Ta$_2$NbRh (P4/mmm, #123); PET-OMat-S (machine-learned potential); volume: 17.1 Å³/atom
SrNiZnAl2 (I4mm); hybrid DFT (HSE06); computed band-gap energy: 0.00 eV
Al2BP3 (Imm2); hybrid DFT (HSE06); volume: 17.2 Å³/atom
In$_2$AlP$_2$N (Cm, #8); mBJ; computed minimum vertical band gap: 0.968 eV
BaAg$_2$TiF$_8$ (P2/m, #10), -1.5% equibiaxial strain in (100); B3PW91; computed band-gap energy: 3.74 eV
InSb$_3$SSe$_5$ (Cm, #8); rVV10 (remark: doubtful: the gap is so narrow that the bands may be inverted); electron effective mass: 0.28 m_0
NaSnGaF6 (P312); mBEEF; volume: 14.6 Å³/atom
NaMoAl$_2$F$_6$ (Fm-3m, #225), at the lattice parameters of NaMoTl$_2$F$_6$; GW (G0W0 from HSE06); computed band-gap energy: 3.37 eV
Cd3ZnSTe3 (R3m); DFT (PBEsol) (remark: doubtful: the gap is so narrow that the bands may be inverted); directionally averaged hole effective mass (harmonic mean): 0.126 m_0
Sc$_3$Pd$_2$Zn (P4/mmm, #123); hybrid DFT (HSE06); ΔH$_f$: -0.84 eV per atom
ZrNi$_2$Cd$_3$ (P6/mmm, #191); HSE03; computed band-gap energy: 0.00 eV
wurtzite-derived Zn$_2$PN$_3$, under uniaxial strain of +2% in the [100] direction, other dimensions fixed; DD-RSH-CAM; computed minimum vertical band gap: 5.587 eV
CaCuF$_6$ (R-3, #148), +1.6% equibiaxial strain in (0001); WC (remark: doubtful: the average over energy may be far from the value at the Fermi level itself, and can even change the other way); density of states within about 0.2 eV of the Fermi energy: 0.661 states/eV per atom
InGa3Sb2As2 (Pm); SG4; ΔH$_f$: -0.10 eV per atom
Mg$_2$InNbO$_6$ (R3, #146); DFT (r2SCAN); ΔH$_f$: -2.69 eV per atom
rutile MgF$_2$ (P4$_2$/mnm, #136); DFT (r2SCAN); bulk modulus B: 110 GPa; vs experimental value: bulk modulus 101.9 GPa (adiabatic)
LaScN2 (#156), on the lattice of YScN2; DFT (r2SCAN); nearest-neighbor distance averaged over all atoms: 2.319 angstrom; average distance from the La site to its 6 nearest neighbors: 2.468 angstrom
Sr$_2$CaCo$_3$Si$_6$ (C2/m, #12); DFT (PBEsol); softest optical mode frequency at q = 0 (negative if unstable): 85.08 cm-1
Sr$_2$SSe (P4/mmm, #123); DFT (r2SCAN); unit cell dimension a: 4.361 angstrom; lattice parameter c: 6.168 angstrom; ρ$_{calc}$: 4.052 g/cm³; nearest-neighbor distance averaged over all atoms: 3.084 angstrom
HgPb3STe3 (R3m); r2SCAN+rVV10; directionally averaged hole effective mass (harmonic mean): 0.259 m_0
Li9NSe3 (Pm-3m); DFT (PBEsol); directionally averaged hole effective mass (harmonic mean): 0.705 m_0; Voigt–Reuss–Hill shear modulus: 35.30 GPa; E$_{Hill}$: 83.53 GPa; single-crystal elastic constant C11: 83.08 GPa; single-crystal elastic constant C12: 24.36 GPa
ZrTi$_4$HfN$_6$ (P3m1, #156); PET-OMAD-S (machine-learned potential); single-crystal elastic constant C44: 188.0 GPa; Poisson's ratio (Hill): 0.255; longitudinal sound speed in the polycrystalline material: 7.763 km s⁻¹; transverse elastic wave velocity in the polycrystal: 4.451 km s⁻¹; Debye temperature derived from elastic moduli: 681.8 K
Mo$_2$In$_3$Sb (Fmm2, #42); DFT (r2SCAN); ρ$_{calc}$: 8.524 g/cm³; nearest-neighbor distance averaged over all atoms: 2.834 angstrom; unit cell dimension a: 5.486 angstrom; cell parameter along the b axis: 9.550 angstrom; lattice parameter c: 9.788 angstrom; average distance from the In site to its 15 nearest neighbors: 3.326 angstrom
Sc$_3$In$_2$N$_5$ (C2/m, #12); r2SCAN-L; computed minimum vertical band gap: 1.724 eV